{"formula": "ordered GaP0.2As0.8", "sg": "I-4, tetragonal", "xc": "LDA", "volume [Å³/atom]": 22}